Simulation summary

compound	space group	system	theory	remark	result
NbC	Fm-3m	In diffusion via vacancies, on the C sublattice, in a pair with one C vacancy	PBEsol on r2SCAN geometries	not checked against measurements; the ideal crystal is unstable in this method	impurity–vacancy binding energy (positive if attractive) -0.05 eV
monoclinic HfO2	P21/c	In–Sc complex (In(Hf)–Sc(Hf)), charge -1, spin 1/2, about C1 symmetry, nucleus: O with 2 Hf at 2.05 to 2.07 Å and 1 Sc at 2.15 Å, 2.4 Å from the atom with the most spin	HSE06 hybrid DFT	a lower, rearranged state exists	oxygen-17 hyperfine interaction tensor eigenvalue closest to zero -5.26 MHz; principal component of A(¹⁷O) with the second-largest magnitude -6.18 MHz; principal component of A(¹⁷O) with the largest absolute value -110 MHz; A_iso^core(¹⁷O) 29.5 MHz
Al2SbAs	P-4m2	Cl in an interstitial position (Cl(i)), ordered phase of the alloy	DD-RSH-CAM	-	minimum Cl–Al interatomic distance in charge state +1 2.25 angstrom; minimum Cl–Al interatomic distance in charge state -1 2.44 angstrom
HF-modified (5.5 nm⁻²) reconstructed a-SiO2 surface with OH	-	recoil ejection of SiF3 from the surface, 23.74 eV of recoil energy imparted along the outward normal to the entire SiF3 moiety, attached via 2 Si–O bonds with its Si lying 1.77 Å beneath the topmost atom, 1.45 nm² simulation cell, 0 K, single run	r2SCAN molecular dynamics	a learned potential made the glass	potential energy gain after 7.34 fs 2.04 eV; potential energy gain after 14.55 fs 4.67 eV; potential energy gain after 22.77 fs 7.02 eV; potential energy gain after 32.82 fs 9.38 eV; potential energy gain after 42.44 fs 10.43 eV; potential energy gain after 55.77 fs 11.29 eV
lone Hf ad-atom on Ta(100)	-	-	RPBE	the same calculation in r2SCAN+rVV10 missed its lab check on metal adatoms	adatom adsorption energy, E_ads = E(slab+atom) − E(slab) − E(atom) -5.146 eV
Ir	Fm-3m	Si on one Ir site paired with O displaced from the center of a second, vacant Ir site, cell with 108 lattice sites, actual separation 4.53 Å, nominal site separation 3.85 Å, no bridging host atom, O 3-fold coordinated to Ir	RPBE on rescaled r2SCAN geometries	the same calculation in r2SCAN missed its lab check on indium's pairs in Cu and Ag; may include binding to the vacancy beside O; the interaction reaches far, so further shells and periodic images may matter	E_bind (> 0 attractive, < 0 repulsive) -0.105 eV
non-crystalline In–Ga–Zn oxide with [In]:[Ga]:[Zn] = 2:3:1	-	O atom (bonded to 1 In and 2 Ga; 2.72 Å from the defect) at an O vacancy (charge 0; the missing O was bonded to 1 In, 1 Ga and 1 Zn; nearest metals In at 1.8 Å, Ga at 2.0 Å, Zn at 2.2 Å, In at 3.3 Å and In at 3.5 Å)	LAK on r2SCAN geometries	such values missed their lab check; a learned potential made the glass; includes a lasting rearrangement of the glass	¹⁷O C_Q 4.97 MHz
hydroxylated α-Al2O3(0001), with 15.3 bridging OH per nm²	-	ordered monolayer of the silanetriol C6H3F5O3Si (O-H* + R-Si(OH)3 → O-Si(OH)2R* + H2O, R = pentafluorophenyl)	rev-vdW-DF2	this kind of calculation missed its lab check; the silanes aren't cross-linked	packing density with the lower energy per molecule (2.56 vs. 3.41) 2.56 molecules/nm²
Ru(0001) with no preadsorbed species	-	band of the antisymmetric deformation of CH3 bonded to Al and Ru (2 modes per cell) at the reacting site after the step AlMe3 → AlMe2* + Me*, slab model with a cell area of 1.0 nm²	rev-vdW-DF2	not checked against measurements; the product may have lower forms	IIR per cell (E ⊥ surface) 0.1 km/mol
Ga7AlAs8	F-43m	C on Al's site, an ordered alloy	HSE06 hybrid DFT	a charge may not be stable; this method missed its lab check on levels	zero-phonon transition energy for hole capture by the q = 0 defect 1.18 eV; relaxation energy for hole capture in charge state 0 0.12 eV; average vibrational quantum for hole capture by a center of charge 0 28 meV; S (Huang–Rhys, lower bound) for h⁺ capture at q = 0 4.1; classical energy barrier for hole capture by multiphonon emission at charge 0 2.41 eV; vertical emission energy for radiative hole capture by the 0 state 1.06 eV
ZrN	Fm-3m	freestanding (110) thin film (t = 1.13 nm), number of atomic layers N = 7	RPBE on rescaled r2SCAN geometries	-	largest atomic moment, m_max 0.19 μB; minimum local magnetic moment (negative if antiparallel to the largest) -0.01 μB; signed sum of atomic magnetic moments in the 14-atom cell 0.38 μB
monoclinic (P21/c) ZrO2 with Ge on 3.12% of the cation sites and Sn on 3.12% of the cation sites	-	stress-free, one quasi-random Zr30GeSnO64 cell	HSE06 on r2SCAN+rVV10 geometries	not checked against measurements	computed band gap (counting any defect levels) 5.03 eV
MoCl4(ads) → MoCl3(ads) + Cl(ads) on Mo(321) at a NH precoverage of 12.6 nm⁻²	-	periodic surface cell of 1.11 square nanometres	harmonic transition-state theory on optB88-vdW//rev-vdW-DF2	the same calculation in rev-vdW-DF2 missed its lab check on clean surfaces' barriers; any barrier to entering the layer is left out; may be too fast, as any rise to the separated fragments isn't counted	log10 of the probability of reaction per impinging gas molecule at 300 °C, provided the layer does not block it 0.0
zinc-blende GaAs	-	As–B complex (As(Ga)–B(Ga)), charge +1, spin 1/2, about Cs symmetry, nucleus: As with 4 As at 2.49 to 2.65 Å, part of the defect, 2.65 Å from the atom with the most spin	DD-PBE0 on HSE06 geometries	-	CQ(⁷⁵As) -15.8 MHz; Voronoi atomic spin population ρ 0.075 electrons
α-AlF3 (01-12) surface with one additional AlF3 unit on it	-	ligand transfer F* + SnCl4 → Cl* + SnFCl3, which hands Cl to the added Al atom (originally bonded to 5 F), in-plane supercell area: 1.92 nm2	rev-vdW-DF2//r2SCAN+rVV10	r2SCAN+rVV10 missed its lab check on barriers; a lower path may exist	activation barrier relative to the adsorbed state 1.69 eV; transition state energy with respect to the separated reactants 0.57 eV; ETS − E_products(ads) 1.55 eV; effective activation energy Ea,eff (largest uphill climb from any state to a later one, desorption included) 1.77 eV
non-crystalline In–Ga–Zn oxide with [In]:[Ga]:[Zn] = 10:1:1	-	O atom (bonded to 3 In and 1 Ga; 3.05 Å from the defect) at an O vacancy holding one H (charge +1; as H on metal; the missing O was bonded to 2 Ga and 1 Zn; nearest metals Ga at 1.8 Å, Zn at 1.9 Å, Ga at 2.8 Å, Ga at 3.2 Å and In at 3.5 Å)	HSE06 on r2SCAN geometries	such values missed their lab check; a learned potential made the glass	¹⁷O C_Q 3.68 MHz
reaction W(C6H6)* → W(cyclo[CCHCHCHCHCH])* + H* on W(110)	-	-	r2SCAN+rVV10//rev-vdW-DF2	the same calculation in rev-vdW-DF2 missed its lab check; an adsorbate's ring lies on the surface, and has nearly left its metal	forward barrier Ea,fwd, referenced to the adsorbed reactant 0.93 eV
interstitially incorporated Ag in amorphous HfO2	-	ensemble mean over amorphous models, lowest-energy site in each	PBEsol on r2SCAN geometries	not checked against measurements; a learned potential made the glass; an electronic state is unsure	(-1/+1) CTL above the VBM 2.74 eV
InP(110)-supported Cu_5 cluster (bare support)	-	most stable configuration found, no reaction with the surface	rev-vdW-DF2	the same calculation in r2SCAN+rVV10 missed its lab check; may include a change of the surface itself; an atom lies within the surface; includes a change of depth between the clusters; rests on an intact structure that is metastable against reacting with the surface	energy required to break up into separate 3- and 2-atom clusters on the surface 0.26 eV
amorphous oxide of In and Zn in the atomic ratio 1:5	-	O atom (bonded to 4 Zn at 1.94 to 2.00 Å) (the highest in coupling of 3 such), defect-free, melt-quenched sample 3	r2SCAN with semicore states	such values missed their lab check; a learned potential made the glass	¹⁷O C_Q 2.85 MHz
bixbyite In2O3	-	Ti–Zn complex (Ti(In)–Zn(In)), charge 0, on the In site with 6 O at 2.18 Å and the In site with 6 O at 2.13 to 2.23 Å, atom: Ti with 6 O at 1.86 to 2.14 Å, part of the defect	r2SCAN meta-GGA	-	ground-state Bader charge of Ti 2.33 e
wurtzite AlN	-	Zn–H complex (Zn(Al)–H(i)), charge +1, spin 1/2, about Cs symmetry, nucleus: N with 4 Al at 1.89 to 1.91 Å, 2.98 Å from the atom with the most spin, mean of 2 alike	r2SCAN on HSE06 geometries	in a test radical the isotropic part was over 25% off the all-electron value	isotropic hyperfine parameter A_iso of ¹⁴N 2.79 MHz; nitrogen-14 anisotropic hyperfine parameter (A∥ − a)/2 2.73 MHz
aqueous conversion of [MoO(NO3)(OH)2(H2O)2] (distorted octahedral, doublet, ligand bound by 1 O) to [MoO(NO3)(OH)2(H2O)] (octahedral, doublet, ligand bound by 2 O)	-	balanced by liquid water; ligand, in any protonation state: nitrate	LC-ωPBE-D3(BJ)/SMD//B3LYP-D4 with no outer waters	not checked against measurements	standard-state Gibbs free energy change (25 °C) -3.8 kJ/mol
C-type Y2O3	-	Hf substitutional on Y (Hf(Y)), Y site with O coordination number 6 and average bond distance 2.28 Å, supercell moment 1 μB for charge 0, 0 μB for charge -1, metastable atomic arrangement for charge -1	HISS + one-dimensional multiphonon theory with HSE06 coupling	a lower electronic state was found; such values missed their lab check badly, and real capture can be far faster	electron-capture cross section of the 0 charge state at 300 K, direct multiphonon process 9e-17 cm²
gaseous WF5(NiPr2)	-	name: (diisopropylamido)pentafluorotungsten	G0W0@ωB97X-D3(BJ)//ωB97X-D3(BJ)	not checked against measurements	binding energy of occupied level 31, counted from the highest, with levels of like energy grouped 35.6 eV; binding energy of occupied level 32, counted from the highest, with levels of like energy grouped 36.6 eV
4H-SiC	P63mc	complex of a Mg substitutional on Si and a vanadium substitutional on Si, 4H polytype, charge +1, spin 1, on the hexagonal site of Si and the quasi-cubic site of Si, about Cs symmetry, nucleus: Si with 4 C at 1.84 to 1.88 Å, 1.84 Å from the atom with the most spin, mean of 2 alike	HSE06 hybrid DFT	-	Voronoi atomic spin population ρ -0.001 electrons; s-projected spin magnetization within the atom's PAW sphere -0.003 electrons; p contribution to the site's PAW-sphere spin magnetisation -0.006 electrons; atomic d spin population ρd (PAW sphere) 0.007 electrons
hydrogenated amorphous silicon carbide (SiC:H) with 42% H (modelled as Si40C44H60)	-	reaction Si-CH3 + HBr → Si-Br + CH4 of one molecule with one Si-CH3 bond, at one 1.89 Å bond picked as typical, with the attacked Si bonded to 3 C and 1 Si, and the leaving C to 3 H and 1 Si at angles of 107°, 107° and 119° to the bond	transition-state theory on r2SCAN+rVV10	not checked against measurements; the glass is a bond-switching model; the highest of 2 saddles; rough, as the saddle's unstable mode wasn't resolved; no tunnelling or back reaction	log10 of the pre-exponential factor in s⁻¹ at 900 °C, including the zero-point contribution 11.1
free-standing ZrO2 slab (parent phase: tetragonal P42/nmc, orientation: (101), cation layers: 6)	-	orientation given for a 3.6 × 3.6 × 5.2 Å bulk cell, uncapped, gallium doping in the outermost cation plane, 2 Ga in place of Zr with 1 oxygen vacancy per 45 Å² cell	r2SCAN+rVV10	not checked against measurements	average effective coordination number (ECN) of gallium atoms 4.35; mean Ga bond distance 1.905 angstrom; mean net atomic charge of Ga from Bader analysis 1.91 e; nearest-neighbor Ga–Ga distance 2.95 angstrom; distance from the O vacancy to the nearest Ga atom 1.91 angstrom; mean bond-vector change far from the dopant atoms 0.02 angstrom
SnO2(110) (rutile, P4_2/mnm, clean surface)	-	etch step *OH + *OH → *O + H2O(g) (H2O forming from OH and a neighbouring OH; once the site has reacted with 2 HF), lateral cell size: 1.29 nm²	HSE06-D3(BJ)//r2SCAN+rVV10	not checked against measurements; a better way to the gas may need less; sensitive to the slab's thickness	desorption energy E_des of the volatile product 2.05 eV
diamond cubic Si	-	Sn–Li complex (Sn(Si)–Li(i)), q = +1, C2v	r2SCAN meta-GGA	-	mean bond length d_Li–Si from the defect Li to its 4 nearest Si atoms (64-atom host supercell, 1×1×1 k-mesh) 2.458 angstrom; total spin magnetic moment 0 μB
Ge(110) with one F bonded to every outermost Ge atom	-	etch step (*Ge)(*GeF)2GeF + F(g) → (*Ge)(*GeF)GeF2 + *GeF• (F• breaking the Ge-Ge chain bond), in-plane supercell area: 1.36 nm2	rev-vdW-DF2//r2SCAN+rVV10	not checked against measurements	ΔE_rxn (separated reactants → product) -2.98 eV
CuAl2	I4/mcm	complex of two manganese atoms replacing two copper atoms, θ phase, 96-atom host supercell	RPBE on rescaled r2SCAN geometries	not checked against measurements; the functionals find different magnetic states	binding energy (most stable structure identified, positive for attraction and negative for repulsion) 0.242 eV